Compound & System & Functional & Remark & Segregation energy from a substitutional site in bulk Ru (negative if bound) (most stable site) [eV] \\
\hline
Ti at the Σ7 (21-30)[0001] symmetric tilt grain boundary in hcp Ru & one solute atom per 0.61 nm² & RPBE & the same calculation in r2SCAN missed its lab check & -0.94 \\